1. CoNi2Si (No. 123): DFT-r2SCAN largest atomic moment 1.13 μB, magnetisation 0.00 T, size of the spin polarisation at Fermi level 0.00 %, lead of parallel spins over the best other order -13 meV per magnetic atom